Calculations on monoclinic C4H10N12O8 in C2/c, No. 15 (at 1.5 gigapascals) with r2SCAN+D3(BJ) (remark: doubtful: the k-points may have missed a band edge, or a crossing of bands) yield a directionally averaged hole effective mass (harmonic mean) of 2.178 m_0.
Calculations on monoclinic AuTlI4 in C2/m, No. 12 with SCAN (remark: doubtful) yield a directionally averaged hole effective mass (harmonic mean) of 1.487 m_0.
Calculations on monoclinic C3Cl3N3 in C2/c, No. 15 with rVV10 (remark: doubtful) yield a directionally averaged hole effective mass (harmonic mean) of 1.627 m_0.
With HSE06+D3, we obtain for BiNS2F6 in Cmmm (+1.5% shear strain between [100] and [010]) (remark: doubtful) a directionally averaged hole effective mass (harmonic mean) of 1.518 m_0.
Calculations on trigonal MgGeTeO6 in P312, No. 149 with PBEsol (remark: doubtful) yield a directionally averaged hole effective mass (harmonic mean) of 2.934 m_0.
With PBEsol, we obtain for tetragonal MgZn2WN4 in I-42m, No. 121 (remark: doubtful) a directionally averaged hole effective mass (harmonic mean) of 0.881 m_0.
With PBEsol, we obtain for monoclinic Ti2P2O9 in P21/c, No. 14 (-1.6% [010] uniaxial strain) (remark: doubtful) a directionally averaged hole effective mass (harmonic mean) of 5.328 m_0.
Calculations on trigonal LaBiO3 in P-3m1, No. 164 (constrained to the YBiO3 lattice) with rSCAN yield a directionally averaged hole effective mass (harmonic mean) of 2.514 m_0.